When the gas-phase dissociative electron attachment e⁻ + MoCl4(thf)2 → MoCl4(thf)⁻ + THF (thf: tetrahydrofuran) is calculated with r²SCAN-D4//ωB97X-D3(BJ) (remark: not checked against measurements), the thermochemical reaction threshold ΔE(0 K) is -1.65 eV.

When the gas-phase dissociative ionization e⁻ + YCl3(NMe3) → YCl3⁺ + NMe3 + 2 e⁻ is calculated with B2GP-PLYP-D3(BJ)//ωB97X-D3(BJ) (remark: not checked against measurements), the thermochemical reaction threshold ΔE(0 K) is 12.48 eV.

When the gas-phase dissociative electron attachment e⁻ + SiMe3(hfac) → SiMe2(hfac)⁻ + CH3 (hfac: hexafluoroacetylacetonato) is calculated with B2GP-PLYP-D3(BJ)//ωB97X-D3(BJ) (remark: not checked against measurements), the thermochemical reaction threshold ΔE(0 K) is -0.22 eV.

We ran PBE0-D3(BJ)//ωB97X-D3(BJ) on the gas-phase dissociative electron attachment e⁻ + CrCp(OH) → Cr(OH) + Cp⁻ (remark: not checked against measurements) and found that its thermochemical reaction threshold ΔE(0 K) is 1.44 eV.

When the gas-phase dissociative electron attachment e⁻ + Se(NH2)(NHtBu) → Se(NHtBu)⁻ + NH2 is calculated with CCSD(T)//ωB97X-D3(BJ) (remark: not checked against measurements), the thermochemical reaction threshold ΔE(0 K) is 0.78 eV.

We ran B2GP-PLYP-D3(BJ)//ωB97X-D3(BJ) on the gas-phase dissociative ionization e⁻ + AsH(NEt2)2 → As(NEt2)2 + H⁺ + 2 e⁻ (remark: not checked against measurements) and found that its thermochemical reaction threshold ΔE(0 K) is 16.32 eV.

We ran r²SCAN-D4//ωB97X-D3(BJ) on the gas-phase dissociative electron attachment e⁻ + CoCp(C4H6) → Co(C4H6) + Cp⁻ (ligand: butadiene) (remark: not checked against measurements; the double hybrid and the other functionals disagree; a ground state's spin is unsure) and found that its thermochemical reaction threshold ΔE(0 K) is 2.54 eV.

We ran ωB97M-V//ωB97X-D3(BJ) on the gas-phase dissociative electron attachment e⁻ + CoF(iPr-amd) → CoF + iPr-amd⁻ (iPr-amd: N,N'-diisopropylacetamidinato) (remark: not checked against measurements; a ground state's spin is unsure; spin-contaminated) and found that its thermochemical reaction threshold ΔE(0 K) is 2.13 eV.

We ran PBE0-D3(BJ)//ωB97X-D3(BJ) on the gas-phase dissociative ionization e⁻ + Pt(OH)(dmap) → Pt(OH) + dmap⁺ (rearranged) + 2 e⁻ (dmap: 1-dimethylamino-2-propoxo) (remark: not checked against measurements) and found that its thermochemical reaction threshold ΔE(0 K) is 8.41 eV.

We ran r²SCAN-D4//ωB97X-D3(BJ) on the gas-phase dissociative ionization e⁻ + CoCp(CO)(py) → CoCp(py)⁺ + CO + 2 e⁻ (py: pyridine) (remark: not checked against measurements; a ground state's spin is unsure) and found that its thermochemical reaction threshold ΔE(0 K) is 7.18 eV.

When the gas-phase dissociative ionization e⁻ + SbMe2(NEt2) → SbMe2⁺ + NEt2 + 2 e⁻ is calculated with r²SCAN-D4//ωB97X-D3(BJ) (remark: not checked against measurements), the thermochemical reaction threshold ΔE(0 K) is 9.53 eV.

We ran ωB97M-V//ωB97X-D3(BJ) on the gas-phase ion-pair formation e⁻ + BCl2(NMe2) → BCl2⁻ + NMe2⁺ (rearranged) + e⁻ (remark: not checked against measurements) and found that its thermochemical reaction threshold ΔE(0 K) is 9.75 eV.